DFT results

Formula; Space group; Case; Functional; Remark; Result
CuAgCs2Br6; I4/mmm, #139; (100) facet, 3.7-Å-thick slab; r2SCAN meta-GGA; -; surface energy 0.19 J m⁻²
Hf2Sn3S9Se; Cm; sheet, 2 layers; HSE06+D3(BJ); -; calculated energy gap 1.78 eV
Ti2VO5; C2/c; Hf substituting for Ti, 1 in 8; r2SCAN+rVV10; -; calculated occupied-unoccupied gap 0.000 eV
CrV2Ti2C5; R3m, #160; neutral vanadium-on-Cr antisite, supercell of 40 atoms; r2SCAN meta-GGA; -; "density of states within about 0.4 eV of the Fermi energy 0.380 states/eV per atom; near-EF spin polarization 9.87 %; net spin magnetization integrated over the cell 6.068 μ_B; largest local magnetic moment (spin contribution) 1.947 μ_B"
Mo3W2S2Se8; -; vanadium incorporated on the Mo sublattice (site 3 of 3) in a sheet, 1 in every 6 substituted; DFT (PBEsol); -; work function 5.39 eV
InLaO; P4/nmm, #129; (100) facet, 10.1-Å-thick slab; r2SCAN meta-GGA; -; "average nearest-neighbor distance ⟨dNN⟩ 2.517 angstrom; height difference between the highest and lowest nuclei in the film 8.273 angstrom; shortest interatomic distance 2.245 angstrom"
Y3Sc3RhPb2; P-62m; -; r2SCAN meta-GGA; -; volume per atom 25.5 Å3/atom
γ-lithium thiophosphate; -; N(S) (site 2 of 3), 1 in every 16 substituted; rMS-RPBEl; -; "net spin magnetization integrated over the cell 0.997 μ_B; largest local magnetic moment (spin contribution) 0.469 μ_B"
TiAu2; I4/mmm; Cd substituting for Au, 1 in 18; DFT-LDA; doubtful: it includes the strain energy of another functional's geometry; ΔE_sub 1.03 eV
HfSbTe4; C2/m, #12; 2D slab, 2L; r2SCAN+rVV10; -; work function 5.34 eV
SnZn2Ag2; P4/mbm, #127; (100) facet, 11.8-Å-thick slab; r2SCAN meta-GGA; -; work function 4.28 eV
ZnHg3CdS5; Cm, #8; Hg(S)^× (site 1 of 5), supercell of 30 atoms; r2SCAN meta-GGA; doubtful; "net spin magnetization integrated over the cell 0.375 μ_B; largest local magnetic moment (spin contribution) 0.044 μ_B"